{"compound": "TiTaAl4", "space_group": "Amm2, orthorhombic", "system": "+1% (010) biaxial strain", "method": "PBE", "volume per atom [Å³ per atom]": 16.3}
{"compound": "LiNiGa2", "space_group": "Fm-3m, cubic", "method": "PBEsol", "minimum optical phonon frequency ω_min at the Γ point (imaginary modes negative) [cm-1]": 164.7}